With DD-r2SCAN, we obtain for silicon-site nickel (Ni_Si) in 4H-carborundum (Si(h) site, total magnetization 1 μ_B (q = +1) and 2 μ_B (q = 0)) (remark: such values missed their lab check) a lattice relaxation energy in charge state +1, starting from the relaxed structure of charge state 0 of 0.27 eV, a HR factor, q = +1, starting at the q = 0 geometry of 4.1, an effective phonon energy at charge +1, +1/0 configuration coordinate of 53 meV, a lattice relaxation energy in charge state 0, starting from the relaxed structure of charge state +1 of 0.29 eV, a HR factor, q = 0, starting at the q = +1 geometry of 4.3 and an effective phonon energy at charge 0, +1/0 configuration coordinate of 57 meV.
Calculations on CH2CH adsorbed on Si-terminated ZrSi2(021) (axes c < a < b) with rev-vdW-DF2 yield a net Bader charge of the adsorbate of -0.87 e, a change in work function due to adsorption of one adsorbate per 0.92 nm² of -0.35 eV and a maximum harmonic vibrational wavenumber of the adsorbate of 3100 1/cm.